Computed values

Calculations on the band of the Si-N stretch of NH bonded to two Si (mixed with the rock of NH2 bonded to Si; bend of NH bonded to two Si; one mode per cell) on amorphous Si3N4 with 4.3 NH2/nm² and 4.3 NH/nm² (cell covering 1.2 square nanometres) with r2SCAN+rVV10 (remark: such values missed their lab check in r2SCAN+rVV10; one small patch, and a learned potential made the glass; less sure, as it couples to atoms that were held) yield a harmonic vibrational wavenumber ν̃ of 899 cm^-1.
Calculations on off-center H on the Al site in Ni2Al3 in P-3m1 (Al sublattice, 2d sites) with LAK + defect scattering theory (remark: not checked against measurements) yield a Tr(Δρ0)/(3c) (c → 0) of 11.2 μΩ cm per at.%.